Calculated properties

We ran r2SCAN+U on indium neptunium fluoride (InNp2F8) in C2/m, #12 and found that its V/N is 15.9 Å³ per atom.
When TlErIn2Br6 in R3 is calculated with DFT-HSE06 (remark: 4f levels left out), the computed VBM–CBM gap is 3.57 eV.
When In14SnSb in Amm2 is calculated with DFT-r2SCAN, the Sn 5p electron count per atom (filled states) is 2.4, the occupied Sn 5p band centre relative to EF is -2.89 eV, the Sb 5s electron count per atom (filled states) is 1.6, the occupied Sb 5s band centre relative to EF is -8.99 eV, the Sb 5p electron count per atom (filled states) is 3.3 and the occupied Sb 5p band centre relative to EF is -2.76 eV.
When AgIn2Te3At in Cm, #8 is calculated with r2SCAN+rVV10, the DOS-weighted average of E − E_VBM over occupied Te 5s states is -11.18 eV, the Te 5p electron count per atom (filled states) is 4.4, the DOS-weighted average of E − E_VBM over occupied Te 5p states is -2.57 eV, the At 6p electron count per atom (filled states) is 5.2 and the DOS-weighted average of E − E_VBM over occupied At 6p states is -2.35 eV.
We ran DFT-r2SCAN on chromium ruthenium nitride (Cr3RuN) in Pm-3m, #221 and found that its bulk modulus is 164 GPa.
When cesium cerium plutonium selenide (Cs3Ce3PuSe8) in R-3m, #166 is calculated with r2SCAN+rVV10, the computed VBM-to-CBM gap of the insulating spin channel is 2.61 eV.
When La3Pd3Ag intermetallic in C2/m, #12 is calculated with DFT-r2SCAN, the V/N is 24.8 Å³ per atom.
We ran DFT-r2SCAN on Pd14AgAl in Amm2 and found that its Pd 4d electron count per atom (filled states) is 9.3, its occupied Pd 4d band centre relative to EF is -2.52 eV, its Ag 4d electron count per atom (filled states) is 9.8, its occupied Ag 4d band centre relative to EF is -4.63 eV, its Al 3p electron count per atom (filled states) is 2.0 and its occupied Al 3p band centre relative to EF is -3.91 eV.